Calculated properties

| crystal | space group | case | functional | remark | result |
|---|---|---|---|---|---|
| CaZn₂GaSi (calcium zinc gallium silicide) | I4mm | - | LDA | - | calculated VBM–CBM gap 0.00 eV |
| Ta8Si3C | P422 | - | r2SCAN | - | average volume per atom 15.3 Å³/atom |
| Al3B2As5 | Imm2 | - | HSEsol | - | average volume per atom 18.5 Å³/atom |
| LiAg₂NbSe₄ (lithium silver niobium selenide) | P-42m | - | vdW-DF3-opt1 | - | average volume per atom 28.1 Å³/atom |
| Rh5Sn | R32 | - | LDA | doubtful: it includes the strain energy of another functional's geometry | formation energy from the elements -0.09 eV atom⁻¹ |
| TaVWRu | P4mm | -3% uniaxial strain along [110] | HSE06 | - | lowest zone-center optical phonon frequency (negative if imaginary) 106.1 1/cm |
| LiFeO₃ (lithium iron oxide) | R-3 | - | r2SCAN | - | formation energy from the elements -1.58 eV atom⁻¹ |
| MgZr2In | Fm-3m | - | r2SCAN-L | - | electronic density of states near the Fermi level (within about 0.2 eV) 0.877 states/eV per atom; average electron speed at the Fermi level 2.753 10⁵ m/s |
| GaAl₄As₄Sb | I-4m2 | - | GFN1-xTB (tight binding) | - | lowest zone-center optical phonon frequency (negative if imaginary) -29.75 1/cm |
| VTaGe4 | C2/m | - | PET-MAD-S 1.6 (machine-learned potential) | - | lowest zone-center optical phonon frequency (negative if imaginary) 122.5 1/cm |
| LiCd₂InTe₂Se₂ | Fmm2 | - | HSE06 | - | highest Gamma-point phonon wavenumber of the calculated cell 306.2 1/cm; enthalpy of mixing ΔH_mix from the I-42m end members LiCd₂InTe₄ and LiCd₂InSe₄ 12.48 meV atom⁻¹ |
| Sr₄GeSe₅ | I4 | - | PBEsol | without LO-TO splitting | maximum zone-center phonon frequency (no LO-TO splitting) 173 1/cm |
| Ta₃AsP₂ | Fdd2 | - | GAM | - | polycrystalline shear modulus in the Voigt-Reuss-Hill approximation 125.7 GPa; aggregate Young's modulus Y (VRH) 314.1 GPa; highest Gamma-point phonon wavenumber of the calculated cell 434.5 1/cm; ν_VRH 0.249; longitudinal sound speed in the polycrystalline material 5.547 km s⁻¹; S-wave velocity of the polycrystalline material 3.206 km s⁻¹ |
| Sc₃Cu₂Zn intermetallic | P4/mmm | - | r2SCAN | without LO-TO splitting | maximum zone-center phonon frequency (no LO-TO splitting) 239 1/cm |
| Hf₃NbC₂Si₂ | P3m1 | - | HSE06 | doubtful: it includes the strain energy of another functional's geometry | formation energy from the elements -0.80 eV atom⁻¹ |
| Au2GaAlSe4 | I-42m | - | HSE06 | - | average volume per atom 24.5 Å³/atom |
| PtSi2 | Fm-3m | - | r2SCAN | - | electronic density of states near the Fermi level (within about 0.4 eV) 0.265 states/eV per atom; highest Gamma-point phonon wavenumber of the calculated cell 415.3 1/cm |
| BaAs₂InS₄ | I222 | - | mBEEF | doubtful: it includes the strain energy of another functional's geometry | formation energy from the elements -0.68 eV atom⁻¹ |
| Pb₂AsI | R3m | - | r2SCAN | - | electronic density of states near the Fermi level (within about 0.2 eV) 0.032 states/eV per atom |
| Tl₂HSCl | P4mm | - | PET-OMat-S (machine-learned potential) | - | average volume per atom 27.2 Å³/atom |
| MgScIrRh intermetallic | F-43m | - | r2SCAN | - | formation energy from the elements -0.83 eV atom⁻¹ |
| Mg₂SeTe | R-3m | pressure: 2 GPa | LDA | - | average volume per atom 21.6 Å³/atom |
| LaZnAl3 | I-4m2 | - | r2SCAN | - | electronic density of states near the Fermi level (within about 0.2 eV) 0.254 states/eV per atom; free-carrier plasma energy averaged over all directions 3.449 eV; intraband plasma frequency ωp (E ∥ ab) 3.626 eV; Drude ħω_p (c-axis component) 3.062 eV; direction-averaged ρλ 26.56 10⁻¹⁶ Ω m²; ab-plane ρ × λ 24.84 10⁻¹⁶ Ω m² |
| Sn₂CuO₂Cl₂ | C2/m | - | rVV10 | - | lowest zone-center optical phonon frequency (negative if imaginary) 58.27 1/cm |